{"formula": "Al3Ru2", "sg": "No. 139", "case": "S diffusing interstitially", "xc": "r²SCAN", "remark": "not checked against measurements", "activation energy for migration in the (001) plane neglecting zero-point energy [eV]": 2.35, "ZPE-corrected diffusion barrier in the (001) plane [eV]": 2.34}